Formula & Theory & Largest principal refractive index & Largest principal Born charge of Mo [e] \\
\hline
β′-MoO$_{3}$ & derived from perturbation theory for the dielectric response (r2SCAN) & 2.44 & 8.28 \\